DFT results

formula & case & functional & remark & result \\
\hline
aqueous cleavage of the Si-Si bond of Si(OSiH3)(SiH3)(OH)-SiH3 (a cluster model of silicon with oxygen) by water & competing associative path, not the lowest found, 3 extra explicit waters, pure water & ωB97M-V/SMD//B3LYP-D4 & this method missed its lab check & ΔG‡(25 °C, largest rise from reactants or any earlier minimum) 90.6 kJ/mol \\
Si–O scission (cluster: Si(CH$_3$)(OH)$_2$-OSi(OH)$_3$, model for: low-k OSG, etchant: aq. OH⁻) & 3 extra explicit H2O, [etchant] = 1 M, associative pathway & r²SCAN-D4/SMD//B3LYP-D4 & this method missed its lab check & ΔG‡(25 °C, largest rise from reactants or any earlier minimum) 62.9 kJ/mol; log10 of the pseudo-first-order Eyring rate constant per bond in s⁻¹ at 25 °C and 1 mol/L etchant 1.8 \\
aqueous cleavage of the Ga-N bond of Ga(OH)2(H2O)-NHGa(OH)2(H2O) (a cluster model of GaN) by oxalic acid & pathway with the entering group first bound to the metal, at 1 M etchant with 3 more explicit waters & PBE0-D3(BJ)/SMD//B3LYP-D4 & this method missed its lab check; rough, as its top isn't a saddle; the metal has fewer neighbors than in many solids, so may react far more easily than its film; the metal may hold too few waters; ωB97M-V's barriers on metals are below measured ones; forms with a further bridge, which can be much lower, were left out & ΔG‡(25 °C, largest rise from reactants or any earlier minimum) 69.6 kJ/mol; log10 of the pseudo-first-order Eyring rate constant per bond in s⁻¹ at 25 °C and 1 mol/L etchant 0.6 \\
breaking of the Si-O bond in a cluster model of SiO$_2$, Si(OH)$_2$F-OSiH$_3$, on reaction with HF in the aqueous phase & no further explicit waters, etchant at 1 mol/L, associative path & ωB97M-V/C-PCM//B3LYP-D4 & this method missed its lab check & ΔG‡(25 °C, largest rise from reactants or any earlier minimum) 97.3 kJ/mol; log10 of the pseudo-first-order Eyring rate constant per bond in s⁻¹ at 25 °C and 1 mol/L etchant -4.3 \\
HF-induced splitting of SiF$_3$-OSi(OH)$_2$F (SiO$_2$ model cluster) at its Si–O bond with H$_3$O⁺ as co-reactant under aqueous conditions & 1 M pre-complexed etchant, +3 explicit H2O, associative route, alternative to the lowest route found & PBE0-D3(BJ)/SMD//B3LYP-D4 & this method missed its lab check & ΔG‡(25 °C, largest rise from reactants or any earlier minimum) 48.6 kJ/mol \\
aqueous cleavage of the Si-O bond of Si(OH)2(O⁻)-OSiH3 (a cluster model of SiO2 in an alkali) by water (helped by H3PO4) & 3 extra explicit H2O, [etchant] = 1 M, associative pathway & r²SCAN-D4/SMD//B3LYP-D4 & this method missed its lab check & ΔG‡(25 °C, largest rise from reactants or any earlier minimum) 61.2 kJ/mol; log10 of the pseudo-first-order Eyring rate constant per bond in s⁻¹ at 25 °C and 1 mol/L etchant 2.1 \\
cleavage of the Si–Si bond in the Si cluster model Si(SiH$_3$)$_2$(OH)-SiH$_3$ by aqueous HF$_2$⁻ & no further explicit waters, etchant at 1 mol/L, associative path & ωB97M-V/SMD//B3LYP-D4 & this method missed its lab check; with so few waters the separated reactants lie too high, so the etchant seems too reactive & ΔG‡(25 °C, largest rise from reactants or any earlier minimum) 60.2 kJ/mol; log10 of the pseudo-first-order Eyring rate constant per bond in s⁻¹ at 25 °C and 1 mol/L etchant 2.2; per-bond log_10(k$_{TST}$/L mol⁻¹ s⁻¹) at 25 °C in the dilute limit 2.2 \\
the aqueous cleavage of the Si-O bond of Si(CH3)(OH)2-OSiH3 (a cluster model of a low-k organosilicate) by HF with HCl & 3 further explicit waters, etchant at 1 mol/L, its parts already together, an alternative to the lowest path found, associative path & r²SCAN-D4/SMD//B3LYP-D4 & this method missed its lab check & ΔG‡(25 °C, largest rise from reactants or any earlier minimum) 59.4 kJ/mol \\
the aqueous cleavage of the Si-H bond of Si(SiH3)(NH2)(OH)-H (a cluster model of silicon with nitrogen) by F⁻ & 3 further explicit waters, etchant at 1 mol/L, associative path & ωB97M-V/SMD//B3LYP-D4 & this method missed its lab check & ΔG‡(25 °C, largest rise from reactants or any earlier minimum) 68.7 kJ/mol; log10 of the pseudo-first-order Eyring rate constant per bond in s⁻¹ at 25 °C and 1 mol/L etchant 0.8; per-bond log_10(k$_{TST}$/L mol⁻¹ s⁻¹) at 25 °C in the dilute limit 0.8 \\
aqueous Si(OH)$_3$-F + NH$_3$ reaction (Si-F cleavage) & 3 extra explicit H2O, [etchant] = 1 M, associative pathway & r²SCAN-D4/SMD//B3LYP-D4 & this method missed its lab check & ΔG‡(25 °C, largest rise from reactants or any earlier minimum) 62.1 kJ/mol; log10 of the pseudo-first-order Eyring rate constant per bond in s⁻¹ at 25 °C and 1 mol/L etchant 1.9 \\
cleavage of the Si–O bond in Si(OSiH$_3$)$_2$(CH$_3$)-OSiH$_3$, a molecular model of low-k organosilicate glass, by aqueous NH$_3$ & 3 extra explicit H2O, [etchant] = 1 M, associative pathway & LC-ωPBE-D3(BJ)/SMD//B3LYP-D4 & this method missed its lab check & ΔG‡(25 °C, largest rise from reactants or any earlier minimum) 134.0 kJ/mol; log10 of the pseudo-first-order Eyring rate constant per bond in s⁻¹ at 25 °C and 1 mol/L etchant -10.7 \\
oxidation of the Si-Si bond in the silicon cluster model SiH$_2$(SiH$_3$)-SiH$_3$ by Cl$_2$ in aqueous solution & +3 explicit H2O, 1 M etchant, 1-step oxidation & DLPNO-CCSD(T)/CBS//B3LYP-D4 plus ωB97M-V/SMD solvation & this method missed its lab check & ΔG‡(25 °C, largest rise from reactants or any earlier minimum) 103.2 kJ/mol; log10 of the pseudo-first-order Eyring rate constant per bond in s⁻¹ at 25 °C and 1 mol/L etchant -5.3 \\
HF$_2$⁻ attack on a Si(OH)$_3$-NHSi(CH$_3$)$_3$ cluster representing SiCN with Si–N bond rupture in aqueous medium & 3 extra explicit H2O, [etchant] = 1 M, associative pathway & LC-ωPBE-D3(BJ)/SMD//B3LYP-D4 & this method missed its lab check; ωB97M-V's Si-N barriers are far below those from measured etch rates & ΔG‡(25 °C, largest rise from reactants or any earlier minimum) 48.2 kJ/mol; log10 of the pseudo-first-order Eyring rate constant per bond in s⁻¹ at 25 °C and 1 mol/L etchant 4.3 \\
aqueous cleavage of the Si-C bond of Si(CH2SiH3)(OH)2-CH2SiH3 (a cluster model of SiC or SiCO) by water (helped by H2PO4⁻) & extra explicit waters: 3, etchant: 1 M, mechanism: direct (no adduct), path: alternative to the lowest found & ωB97M-V/C-PCM//B3LYP-D4 & this method missed its lab check & ΔG‡(25 °C, largest rise from reactants or any earlier minimum) 169.1 kJ/mol \\
the aqueous cleavage of the Si-C bond of Si(OH)3-CH2SiH3 (a cluster model of SiC or SiCO) by HF2⁻ & 4 further explicit waters, etchant at 1 mol/L, associative path & PBE0-D3(BJ)/SMD//B3LYP-D4 & this method missed its lab check & ΔG‡(25 °C, largest rise from reactants or any earlier minimum) 135.2 kJ/mol; log10 of the pseudo-first-order Eyring rate constant per bond in s⁻¹ at 25 °C and 1 mol/L etchant -10.9 \\
aqueous-phase reaction of HF with SiH$_2$(OH)-SiH$_3$ (Si cluster model) that breaks the Si-Si bond & 3 extra explicit H2O, [etchant] = 1 M, associative pathway & LC-ωPBE-D3(BJ)/SMD//B3LYP-D4 & this method missed its lab check & ΔG‡(25 °C, largest rise from reactants or any earlier minimum) 99.1 kJ/mol; log10 of the pseudo-first-order Eyring rate constant per bond in s⁻¹ at 25 °C and 1 mol/L etchant -4.6 \\
attack of aqueous HF on GeH(SiH$_3$)$_2$–H (molecular model of SiGe) with Ge–H bond rupture & microsolvated by 3 additional H2O, c(etchant) = 1 mol/L, direct path without an adduct & DLPNO-CCSD(T)/CBS//B3LYP-D4 plus ωB97M-V/SMD solvation & this method missed its lab check; ωB97M-V's barriers for Ge and SiGe are far above those from measured etch rates & ΔG‡(25 °C, largest rise from reactants or any earlier minimum) 167.7 kJ/mol; log10 of the pseudo-first-order Eyring rate constant per bond in s⁻¹ at 25 °C and 1 mol/L etchant -16.6 \\
the aqueous cleavage of the Al-O bond of [Al(OH)3-OSi(OH)3]⁻ (a cluster model of a silicate of Al) by HF & 3 further explicit waters, etchant at 1 mol/L, a path on which the metal first binds the new group & LC-ωPBE-D3(BJ)/SMD//B3LYP-D4 & this method missed its lab check; the metal has fewer neighbors than in many solids, so may react far more easily than its film; the metal may hold too few waters; ωB97M-V's barriers on metals are below measured ones; forms with a further bridge, which can be much lower, were left out & ΔG‡(25 °C, largest rise from reactants or any earlier minimum) 64.2 kJ/mol; log10 of the pseudo-first-order Eyring rate constant per bond in s⁻¹ at 25 °C and 1 mol/L etchant 1.5 \\
water-induced Si–O bond scission in aqueous Si(OSiH$_3$)$_2$F-OSiH$_3$ (a molecular model of SiO$_2$) & associative pathway in pure water, 3 extra explicit H2O & DLPNO-CCSD(T)/CBS//B3LYP-D4 plus ωB97M-V/SMD solvation & this method missed its lab check & ΔG‡(25 °C, largest rise from reactants or any earlier minimum) 82.6 kJ/mol; log10 of the Eyring rate constant per bond (s⁻¹) in pure water at 25 °C -1.7 \\
the aqueous cleavage of the Si-C bond of SiF3-CH3 (a cluster model of a low-k organosilicate) by water (helped by ethylenediamine) & 3 further explicit waters, etchant at 1 mol/L, associative path & PBE0-D3(BJ)/SMD//B3LYP-D4 & this method missed its lab check & ΔG‡(25 °C, largest rise from reactants or any earlier minimum) 137.6 kJ/mol; log10 of the pseudo-first-order Eyring rate constant per bond in s⁻¹ at 25 °C and 1 mol/L etchant -11.3 \\
H$_3$PO$_4$-assisted hydrolysis of the Si–O bond in the SiO$_2$ cluster model Si(OH)$_3$-OSiF$_3$ in aqueous solution & 3 extra explicit H2O, [etchant] = 1 M, associative pathway & r²SCAN-D4/SMD//B3LYP-D4 & this method missed its lab check & ΔG‡(25 °C, largest rise from reactants or any earlier minimum) 67.6 kJ/mol; log10 of the pseudo-first-order Eyring rate constant per bond in s⁻¹ at 25 °C and 1 mol/L etchant 0.9 \\
cleavage of the Si–N bond of the silicon nitride cluster model Si(NH$_2$)F$_2$-N(SiH$_3$)$_2$ by HF in aqueous solution & 3 extra explicit H2O, [etchant] = 1 M, associative pathway & LC-ωPBE-D3(BJ)/SMD//B3LYP-D4 & this method missed its lab check; ωB97M-V's Si-N barriers are far below those from measured etch rates & ΔG‡(25 °C, largest rise from reactants or any earlier minimum) 40.9 kJ/mol; log10 of the pseudo-first-order Eyring rate constant per bond in s⁻¹ at 25 °C and 1 mol/L etchant 5.6 \\
HF-induced splitting of Si(NH$_2$)$_3$-NHSi(CH$_3$)$_3$ (SiCN model cluster) at its Si–N bond with H$_3$O⁺ as co-reactant under aqueous conditions & 3 further explicit waters, etchant at 1 mol/L, its parts already together, a second alternative to the lowest path found, associative path & r²SCAN-D4/SMD//B3LYP-D4 & this method missed its lab check; ωB97M-V's Si-N barriers are far below those from measured etch rates & ΔG‡(25 °C, largest rise from reactants or any earlier minimum) 49.4 kJ/mol \\
aqueous cleavage of the B-O bond of [B(OH)F2-OSiH3]⁻ (a cluster model of borosilicate glass) by acid hydrolysis with H3O⁺ & extra explicit waters: 3, etchant: 1 M, mechanism: direct (no adduct), path: alternative to the lowest found & PBE0-D3(BJ)/SMD//B3LYP-D4 & this method missed its lab check & ΔG‡(25 °C, largest rise from reactants or any earlier minimum) 70.3 kJ/mol \\